- splitting of surface-bound TaF₅ into adsorbed TaF₄ and one fluorine adatom on the silicon-terminated (101̄2) face of TaSi₂ precovered with 7.9 chlorine atoms per square nanometer, 1.53 nm² of surface per periodic cell: r2SCAN+rVV10//rev-vdW-DF2 (remark: the same calculation in rev-vdW-DF2 missed its lab check on clean surfaces' barriers; the surface itself rearranges; the layer rearranges into a lower form than its reference; counts from the reactant's rearranged layer; the top may be too high, as its layer is in a higher form than the reactant's; may include a further rebuilding of the surface) activation barrier from the adsorbed reactant 1.80 eV
- indium nitride (InN), molybdenum on the indium site, in the q = +3 charge state: HSE06 (remark: from a small supercell, whose images affect the defect strongly) distance from Mo to N (the nearest N) 1.86 Å, stretching force constant between Mo and N (the nearest N) 17.4 eV/Å², distance from Mo to N (the 2nd to 4th nearest N) 1.88 Å, stretching force constant between Mo and N (the 2nd to 4th nearest N) 15.6 eV/Å²
- C interstitial near the amorphous Al₂O₃/amorphous InGaZn₄O₇ interface, host: amorphous Al₂O₃, depth from interface 2: 2.0 Å, coordination at charge +2: 1 Al + 2 O, at charge 0: 2 Al + 1 O: TASK (remark: one site in one model; shallow levels aren't counted; includes a wider rearrangement of the stack) stable charge across the gap of amorphous InGaZn4O7 2 e
- 4H-SiC (P63mc), vanadium (V, which isn't a vacancy) on Si's site next to a vacancy of Si, on the hexagonal site of Si and the quasi-cubic site of Si, net spin 2 μB at charge -1 and 1 μB at charge -2: r2SCAN + one-dimensional multiphonon theory with HSE06 coupling (remark: the spin is unsure; from an extrapolated curve; such values missed their lab check badly, and real capture can be far faster) direct multiphonon capture cross-section at 300 K (electron capture at charge -1) 1.1e-18 cm²
- the gas-phase reaction Rh(C5Me5)(chd) → Rh(chd) + C5Me5, chd: 1,3-cyclohexadiene: a collision-limit estimate on ωB97M(2)//PBE0-D3(BJ) (remark: not checked against measurements; far from the other functionals; a structure keeps a stray imaginary mode) log10 of an upper bound on the high-pressure rate constant in s⁻¹ (200 °C) -32.7, log10 of an upper bound on the high-pressure rate constant in s⁻¹ (300 °C) -23.4, log10 of an upper bound on the high-pressure rate constant in s⁻¹ (400 °C) -16.8
- GaN/Si₃N₄ heterostructure formed on the polar surfaces of GaN, Si atom (bonded to 3 N at 1.73 to 1.80 Å; 1.7 Å from the defect's centre; 4.5 Å into the amorphous Si3N4 from the interface at the Ga face (0001) of GaN) at an N vacancy (charge 0; spin moment 1 μB; 3.4 Å into the amorphous Si3N4 from the interface at the Ga face (0001) of GaN) in a stack: r2SCAN ΔSCF on HSE06 geometries (remark: atoms' shifts narrowly missed their lab check; one small model of the interface; the mean of any spin-split line; the frozen core made Si's shifts 12% too large in test molecules) core-level Si 2p binding-energy shift (relative to the mean line inside the amorphous Si3N4 without the defect) -0.84 eV
- In-Ga-O in the amorphous phase (In:Ga at. ratio 3:1), O atom (neighbours Ga at 2.02 Å (which has 5 O), In at 2.19 Å (5 O), In at 2.30 Å (6 O), In at 2.37 Å (6 O)), pristine, quenched model 6, 1 eV broadening, energies calibrated against the measured ZnO peak: LAK with a full core hole on r2SCAN geometries (remark: not checked against measurements; a learned potential made the glass) peak cross-section of the O K-edge absorption (1st of 4 peaks) 1.13 Mb, peak cross-section of the O K-edge absorption (2nd of 4 peaks) 0.67 Mb, peak cross-section of the O K-edge absorption (3rd of 4 peaks) 0.50 Mb, peak cross-section of the O K-edge absorption (4th of 4 peaks) 0.46 Mb
- amorphous Al₂O₃ with 7.2 F atoms/nm², Pt atom (bonded to 8 C) of intact adsorbed Pt(MeCp)Me3, adsorption density 0.90 nm⁻²: PBEsol ΔSCF on r2SCAN+rVV10 geometries (remark: its lab check passed, but had no case like this; one small patch, and a learned potential made the glass; the surface is metastable, as it has a lower form; its calibration, in a metal, may not carry over; less sure for a transition metal in a compound) core-level Pt 4f7/2 binding energy (from the vacuum level of the adsorbate-free surface, calibrated to one measured line) 79.46 eV
- SiH₃Br(ads) on HfSi(210) (Si-term., b < c < a): RPBE//rev-vdW-DF2 (remark: the same calculation in rev-vdW-DF2 missed its lab check on binding energies; some starts fell apart, so it may be short-lived) harmonic free energy of adsorption at 10 Pa (200 °C) 0.41 eV, harmonic free energy of adsorption at 10 Pa (300 °C) 0.66 eV, harmonic free energy of adsorption at 10 Pa (400 °C) 0.91 eV
- OH-terminated α-cristobalite SiO₂(101) with 4.9 single Si-OH groups per nm², band of the torsion of OH bonded to Si (one mode per cell) at the reacting site before the step O-HfCl3* + iPrOH → O-HfCl2(OiPr)* + HCl (earlier: HfCl4 binds at O-H and loses Cl as HCl), cell covering 1.6 square nanometres: PBEsol (remark: not checked against measurements) infrared intensity (per cell, field normal to the surface) 4.5 km/mol
- Sn-O bond breaking by HF(aq) plus H₃O⁺(aq) in SnO modeled as a Sn(OH)-OSnOH cluster, 1 M pre-complexed etchant, +3 explicit H2O, new metal-ligand bond forms first: PBE0-D3(BJ)/SMD//B3LYP-D4 (remark: this method missed its lab check; rough, as its top isn't a saddle; the metal has fewer neighbors than in many solids, so may react far more easily than its film; the metal may hold too few waters; ωB97M-V's barriers on metals are below measured ones; forms with a further bridge, which can be much lower, were left out) Gibbs energy barrier at 25 °C (largest rise from the reactants or any minimum reached first) 40.7 kJ/mol, log10 of the Eyring rate per bond in s⁻¹ (25 °C, 1 mol/L of preassociated etchant) 5.7
- polar orthorhombic hafnium oxide (Pca2₁, no. 29), oxygen self-interstitial neighboring an oxygen self-interstitial, charge +1, spin 1/2, about C1 symmetry, nucleus: O with 3 Hf at 2.07 to 2.16 Å, 2.63 Å from the atom with the most spin: DD-PBE0 on HSE06 geometries (remark: this charge is never the stable one; the electron may be partly the host's own) isotropic ¹⁷O hyperfine coupling a -5.00 MHz, axial ¹⁷O hyperfine coupling b (A∥ = a + 2b) -3.47 MHz, quadrupole coupling eQVzz/h of ¹⁷O 2.25 MHz, net spin on the atom (in its Voronoi cell) 0.019 electrons
- perovskite BaTiO3 with 1 Ge for Ti in 8 formula units, stress-free, space group R3m, pseudocubic axes a ≤ b ≤ c: LDA (remark: the same calculation in r2SCAN+rVV10 missed its lab check; the cell is polar, so this may be a frozen ferroelectric's response) soft-mode share of the ionic permittivity along a 0.54, soft-mode share of the ionic permittivity along b 0.54, soft-mode share of the ionic permittivity along c 0.54
- amorphous Ga-Zn oxide (Ga:Zn = 1:1), O atom (bonded to 2 Ga and 1 Zn; 3.74 Å from the defect) at an O vacancy holding one H (charge +1; as H on metal; the missing O was bonded to 2 Ga and 1 Zn; nearest metals Ga at 1.8 Å, Zn at 2.0 Å, Ga at 2.8 Å, Ga at 3.5 Å and Ga at 3.6 Å): r2SCAN (remark: such values missed their lab check; a learned potential made the glass) quadrupole coupling C_Q of ¹⁷O 5.62 MHz, field-gradient asymmetry η 0.15
- the reaction HCOOH* → CHOH* + O* on Mo(110) precovered with 1.8 CH2CHCHCH2 per nm², 1.12 nm² cell: RPBE//rev-vdW-DF2 (remark: the layer has a lower arrangement that the search missed; the barrier may be too high, as the path starts above the reactants' lowest state; any barrier to entering the layer is left out) energy of the transition state relative to the gas-phase reactant -0.27 eV
- non-crystalline In–Ga–Zn oxide with [In]:[Ga]:[Zn] = 2:3:1, Ga atom (bonded to 5 O; 2.99 Å from the defect) at interstitial H (charge -1; as a hydroxyl; nearest metals Ga at 2.4 Å, Zn at 2.6 Å, In at 2.8 Å, Ga at 3.0 Å and Ga at 3.1 Å): r2SCAN (remark: not checked against measurements; a learned potential made the glass; metals trap two of the electrons, and in HSE06 such forms are almost never as stable as charge +1; includes a lasting rearrangement of the glass; without the cell's charged background, about 0.2 eV higher per unit of positive charge; with the core hole its sign may differ) initial-state Ga 1s binding-energy shift (relative to its element's mean in the defect-free film) -0.07 eV, initial-state Ga 1s binding-energy shift (relative to the same atom without the defect) 0.00 eV
- HfO₂:Gd (Pca2₁, 6.25% cation-site substitution, 1.56% of O sites vacant for charge balance), film orientation (111), biaxial strain +1%, one Hf₃₀Gd₂O₆₃ SQS, switching path: uniform, polar ↔ spacer layer swap: r2SCAN (remark: not checked against measurements; another path to the same state is lower) switching barrier 62.9 meV per formula unit
- β-Si3N4(0001) with 6.0 NH2 and 6.0 NH per nm², etch step (*N)2(*NH)ZrF + HF(g) → (*N)2ZrF2···*NH2 (HF adding across the Zr-N back bond (to *NH); Zr in place of the reacting Si atom; the site also has a dative bond to *NH), 1.50 nm² cell: RPBE//r2SCAN+rVV10 (remark: r2SCAN+rVV10 missed its lab check on barriers) activation barrier (from the adsorbed state) 0.70 eV, transition-state energy (relative to the separated reactants) 0.28 eV, reverse barrier 1.33 eV, overall barrier (largest rise from any state to a later one) 0.70 eV
- reaction Ni(iPr-amd)2* → Ni(CH3CH(CH3)NC(CH3)NC(CH3)CH3)(iPr-amd)* + H* on Al/Ni-terminated NiAl(110) precovered with 21.9 Ni per nm², 1.64 nm² cell, iPr-amd: N,N'-diisopropylacetamidinate: rev-vdW-DF2 (remark: the program warned about an electronic state) magnitude of the transition state's imaginary frequency (rigid slab) 920 cm-1, net Bader charge on the adsorbate in the transition state -0.44 e, zero-point correction to the forward barrier -0.18 eV
- gas-phase dissociation PMe2(NEt2) → PMe(NEt2) + CH3: CCSD(T)//ωB97X-D3(BJ) (remark: not checked against measurements) bond dissociation energy at 0 K 2.93 eV
- the reaction SiH(CH3)3* → SiH(CH3)2* + CH3* on Ir(111) precovered with 11.6 F per nm², 1.03 nm² cell: RPBE//rev-vdW-DF2 (remark: only an estimate, as no saddle converged; the clean surface's value is doubtful; it binds differently on the clean surface) energy of the transition state less that on the clean surface, both relative to the gas -1.28 eV
- wurtzite GaN (P63mc), Cd on Ga's site next to Zn on Ga's site, net spin 2 μB at charge 0 and 1 μB at charge -1: HSE06 + one-dimensional multiphonon theory (remark: from an extrapolated curve; near or past the s-wave limit, so it only shows fast capture; such values missed their lab check badly, and real capture can be far faster) direct multiphonon capture cross-section at 300 K (hole capture at charge -1) 1.8e-13 cm², direct multiphonon capture cross-section at 150 K (hole capture at charge -1) 3.5e-13 cm², direct multiphonon capture cross-section at 450 K (hole capture at charge -1) 1.1e-13 cm², direct multiphonon capture coefficient at 300 K (hole capture at charge -1) 1.8e-06 cm³/s, activation energy of the capture cross-section near 300 K (hole capture at charge -1) -0.03 eV
- clean (110) surface of tungsten, C atom (in CF; bonded to F, and to 4 W of the surface) of reacted CF2 (split into CF (on W) and F (on W)), adsorption density 0.88 nm⁻²: r2SCAN ΔSCF on r2SCAN+rVV10 geometries (remark: not checked against measurements; other products may be lower) core-level C 1s binding-energy shift (relative to C bonded to 2 F in gaseous CF2, after adding the adsorbate-free surface's work function) -8.76 eV, initial-state part of the C 1s shift (relative to C bonded to 2 F in gaseous CF2, after adding the adsorbate-free surface's work function) -2.73 eV, final-state (screening) part of the C 1s shift (relative to C bonded to 2 F in gaseous CF2, after adding the adsorbate-free surface's work function) -6.03 eV
- bare Re(0001), ordered monolayer of the amine C6H7N (R-NH2 → RNH2*, R = phenyl), 5.08 molecules per nm², 2 per cell: rev-vdW-DF2 (remark: this kind of calculation missed its lab check; such changes were mostly too negative; not every molecule is bonded to the surface) change in work function on coating -1.90 eV
- the reaction Pt(MeCp)(CH3)3(g) + 41/4 O2(g) → Pt(s) + 9 CO2(g) + 11/2 H2(g) + 5/2 H2O(g): ωB97M(2) with measured sublimation enthalpies (remark: the same calculation in ωB97M-V missed its lab check) reaction enthalpy at 298 K -43.92 eV
- Mg on Ga's site with added H near the interface of amorphous Al2O3 on β-Ga2O3(-201), 2.2 Å on the β-Ga₂O₃ side of interface 1: r2SCAN (remark: one site in one model; its depth differs with its charge; not checked against measurements) binding energy (positive if bound) relative to interstitial H 4.3 Å into the β-Ga2O3 (Fermi level at the VBM of β-Ga2O3) 0.64 eV, binding energy (positive if bound) relative to interstitial H 4.3 Å into the β-Ga2O3 (Fermi level at mid-gap of β-Ga2O3) 0.64 eV, binding energy (positive if bound) relative to interstitial H 4.3 Å into the β-Ga2O3 (Fermi level at the CBM of β-Ga2O3) 0.64 eV
- gas-phase ligand exchange Cu(P(CH3)3)(acac) + Zn(C2H5)2 → Cu(P(CH3)3)(C2H5) + Zn(C2H5)(acac), acac: acetylacetonate: PW6B95-D3(BJ)//ωB97X-D3(BJ) (remark: not checked against measurements; the saddle lies below the separated products; a lower saddle may exist) activation enthalpy at 298 K (from separated reactants, singlet path) -28.9 kJ/mol
- (2×1)-reconstructed Si(100) surface with each dimer atom capped by one F, C atom (bonded to 3 H and N; one of 8 alike) of intact adsorbed Ti(NMe2)4, adsorption density 0.85 nm⁻²: HSE06 ΔSCF on r2SCAN+rVV10 geometries (remark: its lab check passed, but had no case like this; partly dissociated, with a bond stretched by over 18%; at best metastable, as a reacted form is lower) core-level C 1s binding energy (from the vacuum level of the adsorbate-free surface, calibrated to one measured line) 291.79 eV
- RuTi (Pm3̄m, no. 221), gold diffusing by the vacancy mechanism, substitutional on the Ti site, paired with a Ti vacancy, chemical potentials limited by the elemental phases or spontaneous vacancy formation, competing compounds neglected: optB86b-vdW on r2SCAN geometries (remark: the same calculation in r2SCAN missed its lab check; may not be converged with the cell's size; an upper bound; diffusion in real samples may be far faster) activation energy of diffusion with equilibrium vacancies (Ru-rich) 4.84 eV, activation energy of diffusion with equilibrium vacancies (Ti-rich) 6.37 eV
- rutile titanium dioxide, yttrium on the titanium site: HSE06 (remark: the host's gap is unsure; not checked against measurements) transition level above valence band (+1/-1) 0.65 eV, transition level below conduction band (+1/-1) 2.77 eV
- GaAl3P4 (P-43m), interstitial Ar, an ordered alloy: DD-RSH-CAM (remark: the carriers may be the host's own; a lower state may be missing; this method missed its lab check) transition level above valence band (+2/0) 0.84 eV, transition level below conduction band (+2/0) 1.62 eV
- Ge dangling bond (backed by two Ge and one Si) with B in place of the Ge near the interface of SiO2 on relaxed Si0.25Ge0.75(001), in the Si₀.₂₅Ge₀.₇₅, 0.5 Å away from interface 2: HSE06 (remark: one site in one model; this method missed its lab check) isotropic B-11 hyperfine coupling of the atom with the most spin (charge state -1) 107.8 MHz